Simulation summary

Cu₆MgOF₁₁ (P1) / r2SCAN / d_NN(Cu–O) 1.81 Å / d_NN(Cu–F) 1.89 Å / d_NN(Mg–F) 1.92 Å
Li₂SrGeO₂S₂ (C2) / r2SCAN shifted to the HSE06 gap / index of refraction at 4° to the a-axis for a wavelength of 589 nm 1.92 / index of refraction along b at a wavelength of 589 nm 1.98 / refractive index n for 589 nm light polarised almost normal to the a–b plane 2.10
Y₃MgIr₂PdZn₂ (Amm2) / r2SCAN / maximum ρλ over the transport axes 20.7 ×10⁻¹⁶ Ω m²
CuTe₃ (R3̄m) / r2SCAN+rVV10 / color coordinate L* 95 / CIE 1976 a* coordinate -1 / CIELAB b* 0.00 / chroma C* 1
Sr₂NbN₃ (Cmc2₁) / r2SCAN / K/μ 2.77 / longitudinal elastic wave velocity (v_l) 5.36 km/s / transverse sound velocity 2.65 km/s / v_m 2.97 km/s / T_Debye 333 K / glass limit of κ_lat 0.84 W m-1 K-1
Rh₃CuB₂ (Ibam) / r2SCAN / V/N 11.5 A^3/atom
Pu₃Br₃Cl₄ (I4̄3d) / r2SCAN+U / number of electrons in occupied 6d states per Pu atom 1.2 / number of electrons in occupied 5f states per Pu atom 5.7 / band center ε_5f − E_F of occupied Pu states -1.03 eV / number of electrons in occupied 4p states per Br atom 5.3 / band center ε_4p − E_F of occupied Br states -4.72 eV / number of electrons in occupied 3p states per Cl atom 5.3
Sc₂GaAs (Cmcm) / r2SCAN / stiffness coefficient c44 45.2 GPa / stiffness coefficient c55 84.6 GPa / stiffness coefficient c66 43.0 GPa
Y(HSO₄)₃·H₂O (P1̄) / HSE06 / theoretical minimum direct band gap 7.75 eV / theoretical band gap with SOC 7.75 eV
Al4GeO8 (C2/m) / r2SCAN / stiffness coefficient c46 -6.3 GPa
LaSbTe (I4/mmm) / r2SCAN+rVV10 / unscreened Drude plasma energy 4.57 eV / minimum unscreened plasma energy over polarizations 1.46 eV / lowest plasmon energy 14.83 eV / solar absorptance α_s (opaque) 53 % / luminous transmittance of a 10 nm thick film 57 % / spectral extent of optical hyperbolicity 1.07 eV
NaPu(CO₃)₂ (Pmc2₁) / r2SCAN shifted to the HSE06 gap / static refractive index n(0) 1.70 / high-frequency relative permittivity 2.90 / optical constant n at 589 nm 1.72 / birefringence in the long-wavelength limit 0.117 / birefringence value (Δn) at λ = 589 nm 0.120 / Abbe number V_d 49
HfZr₃Sb₂ (P4̄m2) / r2SCAN / imaginary part of the interband dielectric function at 3 eV 12 / imaginary part of the interband dielectric function at 5 eV 9.4
LaCu₃S₃ (R3̄) / r2SCAN / average atomic basin volume of lanthanum from Bader analysis 20.4 Å3 / average atomic basin volume of copper from Bader analysis 13.2 Å3 / average atomic basin volume of sulfur from Bader analysis 23.8 Å3
HgMn5Cl12 (C2/m) / r2SCAN+U+rVV10 / formation enthalpy -1.48 eV atom⁻¹
SrCu₆Al₆ (Immm) / r2SCAN / R(450 nm) 59 % / R(550 nm) 58 % / R(633 nm) 58 % / R(650 nm) 60 %